Simulation summary

| crystal | symmetry | system | functional | remark | result |
|---|---|---|---|---|---|
| (110) CsKPdH2 surface | I4mm | 12.0 Å thick film | HSEsol | - | calculated smallest direct gap 2.075 eV |
| (110) MnCoCdSi surface | P4mm | 7.8 Å thick film | DFT-PBEsol | - | surface energy 1.71 J m⁻² |
| Zn2SiO4-V | Imma | Ag substituting for Zn (site 2 of 3), 1 in 8 | DFT-PBEsol | - | calculated HOMO-LUMO gap 0.068 eV |
| SrLaSi3 | Cmcm | neutral lanthanum-on-strontium antisite (La_Sr), 30 atoms per supercell | r2SCAN+SOC | - | average DOS within approximately ±0.4 eV of the Fermi level 0.527 states/eV per atom |
| CrPd5Te | P4/mmm | - | hybrid DFT (HSE06) | not the ground state | maximum local spin moment 3.607 Bohr magnetons |
| YRu4P12 | Im-3 | - | vdW-DF3-opt2 | - | average DOS within approximately ±0.4 eV of the Fermi level 0.182 states/eV per atom |
| delta-Pd2Al3 | - | substitutional arsenic on the aluminum site (As_Al) (11-fold site), site fraction 1/27 | DFT (r2SCAN) | - | lattice parameter a 4.226 Å; cell parameter along the c axis 5.156 Å; average bond length at the dopant site (11 nearest neighbors) 2.839 Å; relative variation of the volume per atom 0.307 % |
| Y3AgAl3Ge2 | P-62m | - | DFT (r2SCAN) | - | formation energy per atom -0.69 eV per atom |
| (100) NbNiSi2 surface | P4/nmm | 8.9 Å thick film | HISS | doubtful | work function Φ 4.64 eV |
| AlSb | Cm | (010) surface, 9.6 Å film | HISS | doubtful: it includes the strain energy of another functional's geometry | surface energy 0.15 J m⁻² |
| barium magnesium fluoride | - | film, in (010) orientation,, thickness ≈ 7 Å | hybrid DFT (HSE06) | - | calculated smallest direct gap 8.704 eV |
| Cs3CdCl5 | I4/mcm | neutral cesium vacancy (V_Cs) (10-fold site), 36 atoms per supercell | HLE16 | - | M_tot per cell 1.004 Bohr magnetons; maximum local spin moment 0.193 Bohr magnetons |
| (11-20) Hf2N2Se surface | P6_3/mmc | 3.6 Å thick film | HISS | - | calculated electronic band gap 2.63 eV |
| MgTi2O4 | Fd-3m | - | LDA (VWN) | - | average DOS within approximately ±0.4 eV of the Fermi level 0.580 states/eV per atom |
| YPd6Sb | P4/mmm | - | rSCAN | - | average DOS within approximately ±0.4 eV of the Fermi level 0.434 states/eV per atom |
| YScAlInN4 | P2/m | - | PET-OMat-S+D3(BJ) (machine-learned potential) | - | bulk modulus B_0 187 GPa |